Relaxed structures from a DFT study of Mn substituting for Si at the coincidence interface of tetragonal WSi2(110) with Ti-terminated TiN(111)

They can include metastable forms and reference structures, such as a clean host or a free molecule. Learned potentials proposed many of the starting structures, and made any amorphous part.

A periodic cell (MnN27Si47Ti36W24, net moment 3.9 μB), relaxed in r2SCAN with the first 30 atoms held:
135
Lattice="9.0291 0 0 4.4596 7.8509 0 1.1133 0.648 23.2139" pbc="T T T"
N 1.393 0.815 18.825
N 4.409 0.815 18.827
N 7.416 0.819 18.832
N 2.883 3.438 18.827
N 5.902 3.44 18.822
N 8.902 3.415 18.766
N 4.371 6.05 18.832
N 7.362 6.061 18.766
N 10.405 6.061 18.758
Ti 8.887 5.177 19.726
Ti 10.403 2.574 19.937
Ti 7.372 7.781 19.937
Ti 4.415 2.574 20.029
Ti 7.415 2.587 19.98
Ti 5.908 5.177 19.98
Ti 11.872 5.18 19.973
Ti 10.364 7.771 19.973
Ti 13.375 7.789 20.056
Si 8.938 2.495 22.19
Si 11.162 3.832 22.215
Si 6.611 3.853 22.22
Si 6.58 6.546 22.19
Si 11.195 6.52 22.194
Si 8.841 7.819 22.215
W 6.651 1.257 22.339
W 4.374 5.169 22.339
W 8.888 5.178 22.281
W 2.152 1.257 22.361
Si 4.374 2.55 22.499
Si 13.404 7.806 22.52
Si 6.667 1.27 1.335
W 8.915 2.578 1.339
Si 6.658 3.888 1.296
Si 11.163 3.885 1.336
Si 4.386 5.189 1.336
Si 8.891 5.188 1.291
W 6.633 6.497 1.339
Si 8.88 7.807 1.337
Si 2.139 1.258 1.394
W 4.417 2.584 1.369
W 11.132 6.492 1.372
Si 13.413 7.821 1.401
W 1.031 0.621 3.629
W 5.543 0.62 3.616
Si 3.292 1.937 3.635
Si 7.798 1.941 3.614
Si 5.522 3.235 3.63
Si 10.028 3.236 3.612
W 3.259 4.546 3.618
W 7.772 4.545 3.609
Si 5.521 5.854 3.617
Si 10.019 5.853 3.624
Si 7.748 7.152 3.612
Si 12.259 7.156 3.626
Si 2.157 1.283 5.894
Si 6.656 1.282 5.894
W 4.403 2.591 5.889
W 8.918 2.591 5.877
Si 6.653 3.901 5.88
Si 11.175 3.899 5.9
Si 4.374 5.194 5.895
Si 8.883 5.2 5.88
W 6.63 6.516 5.885
W 11.142 6.515 5.87
Si 8.882 7.833 5.904
Si 13.404 7.832 5.887
W 1.036 0.65 8.131
W 5.557 0.644 8.132
W 7.763 4.542 8.133
Si 10.033 5.89 8.127
Si 12.256 7.165 8.112
Si 3.291 1.934 8.246
Si 7.786 1.945 8.175
Si 10.041 3.249 8.178
Si 5.519 3.254 8.207
W 3.252 4.562 8.151
Si 5.507 5.865 8.166
Si 7.76 7.185 8.214
Si 8.899 5.298 10.21
Si 13.364 7.839 10.205
W 8.91 2.603 10.392
W 4.4 2.692 10.435
W 6.587 6.511 10.384
W 11.17 6.504 10.372
Si 2.136 1.229 10.548
Si 6.646 1.213 10.546
Si 6.691 3.926 10.495
Si 11.135 3.946 10.501
Si 4.349 5.287 10.523
Mn 8.872 7.851 10.565
Ti 7.384 2.57 12.748
Ti 5.863 5.137 12.745
Ti 8.88 5.184 12.684
Ti 13.397 7.794 12.674
Ti 10.432 2.564 12.757
Ti 11.921 5.149 12.783
Ti 7.352 7.793 12.813
Ti 10.407 7.789 12.825
Ti 4.4 2.519 12.985
N 8.915 1.686 13.903
N 7.388 4.3 13.899
N 10.403 4.299 13.897
N 5.858 6.909 13.915
N 8.88 6.921 13.916
N 11.904 6.913 13.919
N 2.876 1.671 13.973
N 5.931 1.671 13.969
N 4.385 4.299 13.963
Ti 1.397 0.818 15.126
Ti 7.419 0.814 15.133
Ti 8.905 3.435 15.07
Ti 4.37 6.037 15.124
Ti 7.385 6.033 15.08
Ti 10.382 6.032 15.086
Ti 4.405 0.787 15.169
Ti 2.863 3.426 15.155
Ti 5.914 3.433 15.155
N 8.888 5.17 16.33
N 7.414 2.545 16.366
N 10.405 2.544 16.367
N 4.399 2.559 16.405
N 5.873 5.184 16.369
N 11.911 5.185 16.368
N 7.349 7.79 16.371
N 10.398 7.791 16.372
N 13.387 7.788 16.37
Ti 8.92 1.693 17.604
Ti 7.373 4.292 17.569
Ti 10.423 4.298 17.57
Ti 5.873 6.923 17.609
Ti 8.885 6.942 17.573
Ti 11.883 6.918 17.616
Ti 2.905 1.693 17.651
Ti 5.902 1.689 17.663
Ti 4.382 4.3 17.66

A periodic cell (MnN27Si47Ti36W24, net moment 3.8 μB), relaxed in r2SCAN with the first 30 atoms held:
135
Lattice="9.0291 0 0 4.4596 7.8509 0 1.1133 0.648 23.2139" pbc="T T T"
N 1.393 0.815 18.825
N 4.409 0.815 18.827
N 7.416 0.819 18.832
N 2.883 3.438 18.827
N 5.902 3.44 18.822
N 8.902 3.415 18.766
N 4.371 6.05 18.832
N 7.362 6.061 18.766
N 10.405 6.061 18.758
Ti 8.887 5.177 19.726
Ti 10.403 2.574 19.937
Ti 7.372 7.781 19.937
Ti 4.415 2.574 20.029
Ti 7.415 2.587 19.98
Ti 5.908 5.177 19.98
Ti 11.872 5.18 19.973
Ti 10.364 7.771 19.973
Ti 13.375 7.789 20.056
Si 8.938 2.495 22.19
Si 11.162 3.832 22.215
Si 6.611 3.853 22.22
Si 6.58 6.546 22.19
Si 11.195 6.52 22.194
Si 8.841 7.819 22.215
W 6.651 1.257 22.339
W 4.374 5.169 22.339
W 8.888 5.178 22.281
W 2.152 1.257 22.361
Si 4.374 2.55 22.499
Si 13.404 7.806 22.52
Si 6.658 1.269 1.336
W 8.904 2.577 1.339
Si 6.649 3.887 1.296
Si 11.153 3.884 1.336
Si 4.376 5.188 1.336
Si 8.882 5.187 1.292
W 6.623 6.495 1.339
Si 8.871 7.806 1.337
Si 2.13 1.258 1.394
W 4.407 2.583 1.37
W 11.122 6.491 1.371
Si 13.403 7.82 1.401
W 1.012 0.619 3.628
W 5.526 0.618 3.616
Si 3.274 1.936 3.636
Si 7.779 1.939 3.615
Si 5.504 3.233 3.631
Si 10.008 3.233 3.615
W 3.24 4.544 3.618
W 7.753 4.542 3.611
Si 5.501 5.852 3.615
Si 10.001 5.851 3.624
Si 7.729 7.149 3.612
Si 12.24 7.155 3.627
Si 2.126 1.279 5.89
Si 6.631 1.282 5.903
W 4.375 2.588 5.89
W 8.889 2.586 5.885
Si 6.624 3.897 5.886
Si 11.15 3.898 5.898
Si 4.351 5.193 5.899
Si 8.853 5.196 5.88
W 6.6 6.513 5.878
W 11.116 6.513 5.871
Si 8.857 7.83 5.895
Si 13.374 7.828 5.89
W 1.013 0.629 8.134
W 5.494 0.624 8.133
W 7.72 4.556 8.132
Si 9.998 5.868 8.117
Si 12.206 7.17 8.125
Si 3.24 1.944 8.211
Si 7.744 1.94 8.215
Si 5.488 3.233 8.239
Si 10.004 3.245 8.168
W 3.222 4.563 8.151
Si 5.472 5.861 8.182
Si 7.72 7.177 8.176
Si 8.864 5.24 10.22
Si 13.275 7.872 10.202
W 4.282 2.644 10.429
W 8.907 2.64 10.388
W 6.609 6.513 10.393
W 11.092 6.481 10.374
Si 2.052 1.236 10.525
Si 6.636 3.862 10.528
Si 11.1 3.953 10.495
Si 4.325 5.296 10.529
Si 8.915 7.858 10.53
Mn 6.636 1.285 10.576
Ti 10.472 2.568 12.748
Ti 8.898 5.166 12.692
Ti 13.414 7.795 12.668
Ti 7.432 2.582 12.812
Ti 5.875 5.172 12.752
Ti 11.931 5.154 12.779
Ti 7.377 7.819 12.762
Ti 10.39 7.776 12.825
Ti 4.452 2.536 12.976
N 8.937 1.685 13.904
N 7.401 4.314 13.912
N 10.423 4.299 13.903
N 5.883 6.922 13.905
N 8.884 6.918 13.909
N 11.91 6.919 13.912
N 2.909 1.682 13.966
N 5.955 1.669 13.98
N 4.404 4.308 13.959
Ti 1.409 0.821 15.112
Ti 7.428 0.812 15.135
Ti 2.882 3.434 15.149
Ti 8.928 3.441 15.082
Ti 4.379 6.048 15.122
Ti 7.395 6.045 15.07
Ti 10.395 6.035 15.088
Ti 4.42 0.798 15.165
Ti 5.926 3.441 15.165
N 8.897 5.177 16.333
N 7.424 2.548 16.372
N 10.419 2.546 16.366
N 4.407 2.563 16.404
N 5.88 5.191 16.369
N 11.92 5.188 16.366
N 7.359 7.796 16.368
N 10.404 7.792 16.372
N 13.399 7.792 16.367
Ti 2.907 1.694 17.647
Ti 8.924 1.693 17.607
Ti 7.377 4.295 17.572
Ti 10.426 4.3 17.57
Ti 5.879 6.924 17.607
Ti 8.888 6.944 17.572
Ti 11.887 6.919 17.615
Ti 5.906 1.69 17.663
Ti 4.385 4.303 17.66

A periodic cell (MnN27Si47Ti36W24, net moment 3.7 μB), relaxed in r2SCAN with the first 30 atoms held:
135
Lattice="9.0291 0 0 4.4596 7.8509 0 1.1133 0.648 23.2139" pbc="T T T"
N 1.393 0.815 18.825
N 4.409 0.815 18.827
N 7.416 0.819 18.832
N 2.883 3.438 18.827
N 5.902 3.44 18.822
N 8.902 3.415 18.766
N 4.371 6.05 18.832
N 7.362 6.061 18.766
N 10.405 6.061 18.758
Ti 8.887 5.177 19.726
Ti 10.403 2.574 19.937
Ti 7.372 7.781 19.937
Ti 4.415 2.574 20.029
Ti 7.415 2.587 19.98
Ti 5.908 5.177 19.98
Ti 11.872 5.18 19.973
Ti 10.364 7.771 19.973
Ti 13.375 7.789 20.056
Si 8.938 2.495 22.19
Si 11.162 3.832 22.215
Si 6.611 3.853 22.22
Si 6.58 6.546 22.19
Si 11.195 6.52 22.194
Si 8.841 7.819 22.215
W 6.651 1.257 22.339
W 4.374 5.169 22.339
W 8.888 5.178 22.281
W 2.152 1.257 22.361
Si 4.374 2.55 22.499
Si 13.404 7.806 22.52
Si 6.675 1.266 1.335
W 8.922 2.574 1.338
Si 6.666 3.884 1.296
Si 11.171 3.881 1.337
Si 4.394 5.185 1.335
Si 8.899 5.183 1.29
W 6.641 6.493 1.338
Si 8.888 7.803 1.337
Si 2.147 1.254 1.393
W 4.425 2.58 1.367
W 11.139 6.488 1.371
Si 13.421 7.816 1.399
W 1.046 0.613 3.625
W 5.559 0.612 3.617
Si 3.308 1.93 3.632
Si 7.814 1.933 3.615
Si 5.537 3.227 3.629
Si 10.043 3.228 3.611
W 3.274 4.537 3.617
W 7.788 4.537 3.606
Si 5.536 5.846 3.615
Si 10.034 5.845 3.624
Si 7.763 7.144 3.611
Si 12.273 7.147 3.623
Si 2.182 1.274 5.885
Si 6.677 1.268 5.896
W 4.426 2.58 5.89
W 8.937 2.581 5.878
Si 6.677 3.89 5.877
Si 11.198 3.887 5.903
Si 4.398 5.185 5.896
Si 8.905 5.187 5.876
W 6.655 6.502 5.878
W 11.163 6.501 5.868
Si 8.907 7.822 5.903
Si 13.422 7.816 5.881
W 1.054 0.617 8.081
W 7.791 4.538 8.129
Si 10.064 5.862 8.117
Si 12.285 7.153 8.118
W 5.58 0.613 8.163
Si 7.816 1.931 8.171
Si 5.55 3.234 8.196
Si 10.079 3.219 8.193
W 3.286 4.554 8.163
Si 5.536 5.847 8.171
Si 7.774 7.179 8.193
Si 3.305 1.927 8.251
Si 8.955 5.216 10.219
Si 13.473 7.845 10.198
W 4.503 2.624 10.413
W 8.925 2.61 10.398
W 6.675 6.477 10.397
W 11.164 6.501 10.375
Si 6.751 1.196 10.532
Si 6.722 3.917 10.494
Si 11.202 3.869 10.528
Si 4.371 5.284 10.532
Si 8.893 7.835 10.528
Mn 2.157 1.26 10.569
Ti 7.356 2.564 12.743
Ti 5.858 5.137 12.743
Ti 8.851 5.156 12.689
Ti 13.386 7.796 12.669
Ti 10.397 2.573 12.819
Ti 11.911 5.182 12.797
Ti 7.368 7.776 12.819
Ti 10.384 7.805 12.798
Ti 4.354 2.54 12.975
N 8.897 1.684 13.909
N 7.37 4.294 13.909
N 10.391 4.312 13.908
N 5.855 6.911 13.909
N 8.878 6.912 13.908
N 11.886 6.923 13.917
N 2.859 1.669 13.98
N 5.9 1.68 13.961
N 4.37 4.308 13.961
Ti 1.391 0.815 15.127
Ti 7.41 0.814 15.126
Ti 5.898 3.438 15.147
Ti 8.886 3.441 15.083
Ti 4.363 6.048 15.127
Ti 7.377 6.034 15.083
Ti 10.372 6.041 15.082
Ti 4.389 0.797 15.168
Ti 2.857 3.43 15.168
N 8.882 5.174 16.335
N 7.402 2.547 16.366
N 10.398 2.546 16.372
N 4.393 2.562 16.405
N 5.866 5.185 16.367
N 11.906 5.191 16.37
N 7.345 7.79 16.372
N 10.39 7.795 16.37
N 13.378 7.791 16.37
Ti 8.916 1.692 17.608
Ti 7.369 4.294 17.572
Ti 10.42 4.301 17.572
Ti 5.871 6.923 17.607
Ti 8.882 6.943 17.573
Ti 11.879 6.919 17.616
Ti 2.901 1.693 17.652
Ti 5.899 1.69 17.66
Ti 4.38 4.301 17.66

A periodic cell (MnN27Si47Ti36W24, net moment 3.8 μB), relaxed in r2SCAN with the first 30 atoms held:
135
Lattice="9.0291 0 0 4.4596 7.8509 0 1.1133 0.648 23.2139" pbc="T T T"
N 1.393 0.815 18.825
N 4.409 0.815 18.827
N 7.416 0.819 18.832
N 2.883 3.438 18.827
N 5.902 3.44 18.822
N 8.902 3.415 18.766
N 4.371 6.05 18.832
N 7.362 6.061 18.766
N 10.405 6.061 18.758
Ti 8.887 5.177 19.726
Ti 10.403 2.574 19.937
Ti 7.372 7.781 19.937
Ti 4.415 2.574 20.029
Ti 7.415 2.587 19.98
Ti 5.908 5.177 19.98
Ti 11.872 5.18 19.973
Ti 10.364 7.771 19.973
Ti 13.375 7.789 20.056
Si 8.938 2.495 22.19
Si 11.162 3.832 22.215
Si 6.611 3.853 22.22
Si 6.58 6.546 22.19
Si 11.195 6.52 22.194
Si 8.841 7.819 22.215
W 6.651 1.257 22.339
W 4.374 5.169 22.339
W 8.888 5.178 22.281
W 2.152 1.257 22.361
Si 4.374 2.55 22.499
Si 13.404 7.806 22.52
Si 6.662 1.259 1.335
W 8.909 2.567 1.337
Si 6.654 3.877 1.294
Si 11.158 3.874 1.335
Si 4.381 5.178 1.335
Si 8.887 5.177 1.291
W 6.628 6.486 1.337
Si 8.876 7.796 1.335
Si 2.135 1.247 1.393
W 4.412 2.573 1.369
W 11.127 6.481 1.37
Si 13.409 7.809 1.4
W 1.022 0.599 3.625
W 5.535 0.598 3.616
Si 3.283 1.916 3.634
Si 7.789 1.919 3.613
Si 5.513 3.213 3.628
Si 10.017 3.214 3.613
W 3.25 4.524 3.616
W 7.763 4.523 3.606
Si 5.512 5.832 3.613
Si 10.011 5.831 3.619
Si 7.739 7.129 3.613
Si 12.25 7.134 3.625
Si 2.139 1.249 5.885
Si 6.643 1.251 5.9
W 4.388 2.558 5.89
W 8.904 2.554 5.878
Si 6.635 3.866 5.877
Si 11.162 3.869 5.897
Si 4.365 5.164 5.9
Si 8.872 5.168 5.873
W 6.615 6.487 5.878
W 11.133 6.484 5.867
Si 8.874 7.802 5.897
Si 13.39 7.798 5.885
W 1.022 0.599 8.128
W 7.759 4.52 8.083
Si 10.013 5.832 8.119
Si 12.233 7.124 8.112
W 5.529 0.584 8.161
Si 3.263 1.904 8.201
Si 7.762 1.92 8.195
Si 5.505 3.208 8.241
Si 10.026 3.207 8.17
W 3.235 4.525 8.161
Si 5.499 5.807 8.195
Si 7.737 7.14 8.17
Si 8.834 5.146 10.21
Si 13.347 7.772 10.203
W 4.318 2.517 10.416
W 8.921 2.541 10.396
W 6.612 6.508 10.396
W 11.114 6.473 10.374
Si 2.073 1.211 10.524
Si 11.125 3.914 10.505
Si 8.894 7.746 10.505
Si 6.684 1.237 10.553
Mn 6.634 3.865 10.551
Si 4.373 5.206 10.553
Ti 8.873 5.169 12.687
Ti 13.414 7.812 12.672
Ti 7.423 2.552 12.812
Ti 10.459 2.568 12.754
Ti 5.881 5.201 12.811
Ti 11.913 5.179 12.794
Ti 7.395 7.833 12.754
Ti 10.382 7.808 12.794
Ti 4.433 2.585 12.978
N 8.938 1.689 13.916
N 7.394 4.308 13.917
N 10.411 4.309 13.902
N 5.879 6.944 13.916
N 8.885 6.931 13.902
N 11.903 6.933 13.912
N 2.908 1.697 13.964
N 5.934 1.684 13.969
N 4.391 4.335 13.969
Ti 1.414 0.828 15.115
Ti 7.422 0.816 15.133
Ti 8.918 3.452 15.083
Ti 4.371 6.057 15.134
Ti 7.402 6.056 15.082
Ti 10.387 6.051 15.082
Ti 4.417 0.807 15.156
Ti 2.879 3.449 15.156
Ti 5.92 3.45 15.17
N 8.896 5.183 16.334
N 4.404 2.568 16.405
N 7.42 2.551 16.372
N 10.416 2.552 16.368
N 5.879 5.198 16.372
N 11.915 5.198 16.368
N 7.359 7.803 16.368
N 10.401 7.799 16.368
N 13.396 7.802 16.37
Ti 2.907 1.697 17.648
Ti 8.923 1.696 17.608
Ti 7.375 4.297 17.576
Ti 10.425 4.304 17.569
Ti 5.877 6.927 17.608
Ti 8.887 6.946 17.57
Ti 11.885 6.922 17.617
Ti 5.904 1.692 17.663
Ti 4.384 4.304 17.663

A periodic cell (MnN27Si47Ti36W24, net moment 4.3 μB), relaxed in r2SCAN with the first 30 atoms held:
135
Lattice="9.0291 0 0 4.4596 7.8509 0 1.1133 0.648 23.2139" pbc="T T T"
N 1.393 0.815 18.825
N 4.409 0.815 18.827
N 7.416 0.819 18.832
N 2.883 3.438 18.827
N 5.902 3.44 18.822
N 8.902 3.415 18.766
N 4.371 6.05 18.832
N 7.362 6.061 18.766
N 10.405 6.061 18.758
Ti 8.887 5.177 19.726
Ti 10.403 2.574 19.937
Ti 7.372 7.781 19.937
Ti 4.415 2.574 20.029
Ti 7.415 2.587 19.98
Ti 5.908 5.177 19.98
Ti 11.872 5.18 19.973
Ti 10.364 7.771 19.973
Ti 13.375 7.789 20.056
Si 8.938 2.495 22.19
Si 11.162 3.832 22.215
Si 6.611 3.853 22.22
Si 6.58 6.546 22.19
Si 11.195 6.52 22.194
Si 8.841 7.819 22.215
W 6.651 1.257 22.339
W 4.374 5.169 22.339
W 8.888 5.178 22.281
W 2.152 1.257 22.361
Si 4.374 2.55 22.499
Si 13.404 7.806 22.52
Si 6.667 1.262 1.34
W 8.913 2.569 1.338
Si 6.658 3.88 1.298
Si 11.163 3.876 1.34
Si 4.386 5.18 1.34
Si 8.891 5.179 1.297
W 6.633 6.488 1.338
Si 8.88 7.798 1.34
Si 2.139 1.249 1.394
W 4.417 2.575 1.368
W 11.131 6.483 1.371
Si 13.411 7.81 1.403
W 1.028 0.602 3.624
W 5.544 0.601 3.618
Si 3.289 1.918 3.632
Si 7.796 1.923 3.622
Si 5.526 3.22 3.636
Si 10.027 3.218 3.614
W 3.257 4.53 3.618
W 7.773 4.528 3.613
Si 5.518 5.835 3.622
Si 10.021 5.837 3.628
Si 7.747 7.135 3.614
Si 12.259 7.139 3.632
Si 2.156 1.258 5.892
Si 6.642 1.274 5.924
W 4.385 2.556 5.857
W 8.922 2.558 5.878
Si 6.645 3.871 5.929
Si 11.17 3.875 5.903
Si 4.385 5.152 5.924
Si 8.882 5.173 5.875
W 6.628 6.5 5.878
W 11.146 6.491 5.875
Si 8.883 7.804 5.903
Si 13.402 7.805 5.89
W 1.052 0.616 8.148
W 7.8 4.543 8.14
Si 10.027 5.84 8.123
Si 12.257 7.137 8.116
W 5.542 0.549 8.177
Si 3.324 1.938 8.224
Si 7.771 1.935 8.177
Mn 5.534 3.224 8.247
Si 10.044 3.21 8.182
W 3.212 4.552 8.177
Si 5.518 5.806 8.177
Si 7.749 7.153 8.182
Si 8.908 5.188 10.238
Si 13.369 7.784 10.212
W 8.916 2.568 10.404
W 6.634 6.489 10.404
W 11.137 6.485 10.385
Si 2.09 1.22 10.53
Si 6.688 1.214 10.513
W 4.362 2.542 10.523
Si 6.655 3.877 10.486
Si 11.141 3.909 10.508
Si 4.356 5.219 10.512
Si 8.899 7.761 10.508
Ti 7.38 2.566 12.743
Ti 5.872 5.157 12.743
Ti 8.879 5.173 12.702
Ti 13.403 7.805 12.679
Ti 10.447 2.561 12.753
Ti 11.917 5.17 12.786
Ti 7.383 7.826 12.753
Ti 10.377 7.816 12.787
Ti 4.401 2.567 13.037
N 8.918 1.692 13.899
N 7.388 4.305 13.899
N 10.407 4.306 13.9
N 5.872 6.926 13.899
N 8.88 6.93 13.899
N 11.898 6.93 13.908
N 2.882 1.682 13.984
N 5.93 1.684 13.974
N 4.389 4.332 13.974
Ti 1.405 0.822 15.116
Ti 7.416 0.819 15.124
Ti 8.907 3.44 15.066
Ti 10.386 6.05 15.078
Ti 4.37 6.05 15.125
Ti 7.387 6.053 15.066
Ti 4.406 0.791 15.167
Ti 2.86 3.447 15.167
Ti 5.924 3.453 15.168
N 8.889 5.178 16.326
N 7.417 2.549 16.367
N 10.405 2.548 16.366
N 4.401 2.566 16.408
N 5.875 5.197 16.367
N 11.912 5.198 16.367
N 7.351 7.796 16.366
N 10.399 7.797 16.367
N 13.389 7.797 16.366
Ti 2.905 1.695 17.65
Ti 8.92 1.696 17.604
Ti 7.373 4.296 17.57
Ti 10.422 4.302 17.569
Ti 5.875 6.925 17.605
Ti 8.884 6.945 17.57
Ti 11.883 6.92 17.614
Ti 5.902 1.691 17.663
Ti 4.382 4.304 17.663

A periodic cell (MnN27Si47Ti36W24, net moment 4.3 μB), relaxed in r2SCAN with the first 30 atoms held:
135
Lattice="9.0291 0 0 4.4596 7.8509 0 1.1133 0.648 23.2139" pbc="T T T"
N 1.393 0.815 18.825
N 4.409 0.815 18.827
N 7.416 0.819 18.832
N 2.883 3.438 18.827
N 5.902 3.44 18.822
N 8.902 3.415 18.766
N 4.371 6.05 18.832
N 7.362 6.061 18.766
N 10.405 6.061 18.758
Ti 8.887 5.177 19.726
Ti 10.403 2.574 19.937
Ti 7.372 7.781 19.937
Ti 4.415 2.574 20.029
Ti 7.415 2.587 19.98
Ti 5.908 5.177 19.98
Ti 11.872 5.18 19.973
Ti 10.364 7.771 19.973
Ti 13.375 7.789 20.056
Si 8.938 2.495 22.19
Si 11.162 3.832 22.215
Si 6.611 3.853 22.22
Si 6.58 6.546 22.19
Si 11.195 6.52 22.194
Si 8.841 7.819 22.215
W 6.651 1.257 22.339
W 4.374 5.169 22.339
W 8.888 5.178 22.281
W 2.152 1.257 22.361
Si 4.374 2.55 22.499
Si 13.404 7.806 22.52
Si 6.669 1.262 1.339
W 8.917 2.57 1.337
Si 6.66 3.88 1.296
Si 11.165 3.876 1.34
Si 4.388 5.181 1.339
Si 8.895 5.18 1.293
W 6.635 6.489 1.337
Si 8.882 7.799 1.34
Si 2.142 1.25 1.396
W 4.419 2.575 1.367
W 11.133 6.484 1.37
Si 13.415 7.812 1.405
W 1.035 0.604 3.631
W 5.549 0.602 3.617
Si 3.293 1.919 3.64
Si 7.802 1.925 3.616
Si 5.53 3.22 3.627
Si 10.034 3.22 3.619
W 3.262 4.531 3.617
W 7.779 4.53 3.604
Si 5.526 5.837 3.616
Si 10.024 5.837 3.628
Si 7.754 7.137 3.619
Si 12.262 7.139 3.631
Si 2.169 1.264 5.939
Si 6.666 1.258 5.901
W 4.425 2.577 5.857
W 8.915 2.573 5.878
Si 6.657 3.876 5.884
Si 11.194 3.859 5.925
Si 4.385 5.176 5.901
Si 8.89 5.175 5.88
W 6.639 6.483 5.878
W 11.146 6.489 5.874
Si 8.883 7.83 5.925
Si 13.409 7.806 5.882
W 1.006 0.586 8.137
W 7.755 4.515 8.148
Si 10.036 5.842 8.121
Si 12.264 7.139 8.118
W 5.597 0.58 8.177
Si 7.792 1.921 8.182
Si 5.482 3.192 8.217
Si 10.064 3.196 8.174
W 3.268 4.582 8.176
Si 5.518 5.828 8.182
Si 7.749 7.174 8.174
Mn 3.27 1.904 8.262
Si 8.925 5.196 10.227
Si 13.385 7.792 10.22
W 8.918 2.581 10.403
W 6.648 6.481 10.403
W 11.138 6.484 10.385
Si 2.118 1.235 10.519
Si 6.726 1.197 10.536
W 4.447 2.588 10.526
Si 6.69 3.896 10.496
Si 11.182 3.89 10.485
Si 4.362 5.258 10.535
Si 8.904 7.803 10.485
Ti 7.377 2.567 12.743
Ti 5.873 5.152 12.742
Ti 8.874 5.17 12.698
Ti 13.398 7.802 12.68
Ti 10.444 2.562 12.754
Ti 11.918 5.17 12.786
Ti 7.383 7.822 12.753
Ti 10.378 7.816 12.786
Ti 4.401 2.567 13.04
N 8.917 1.69 13.899
N 7.387 4.303 13.901
N 10.405 4.305 13.895
N 5.87 6.925 13.899
N 8.878 6.928 13.895
N 11.896 6.928 13.908
N 2.88 1.68 13.98
N 5.928 1.681 13.977
N 4.386 4.331 13.976
Ti 1.404 0.822 15.115
Ti 7.415 0.819 15.125
Ti 8.905 3.439 15.066
Ti 4.37 6.049 15.125
Ti 10.383 6.048 15.076
Ti 7.386 6.051 15.066
Ti 4.402 0.789 15.167
Ti 2.856 3.444 15.168
Ti 5.923 3.452 15.166
N 8.889 5.178 16.325
N 7.416 2.548 16.367
N 10.404 2.547 16.366
N 4.399 2.565 16.408
N 5.874 5.196 16.367
N 11.911 5.197 16.366
N 7.349 7.795 16.366
N 10.398 7.796 16.366
N 13.388 7.797 16.367
Ti 8.92 1.695 17.604
Ti 7.373 4.296 17.569
Ti 10.422 4.303 17.569
Ti 5.875 6.925 17.605
Ti 8.885 6.944 17.57
Ti 11.882 6.92 17.614
Ti 2.905 1.695 17.651
Ti 5.902 1.691 17.662
Ti 4.382 4.303 17.662
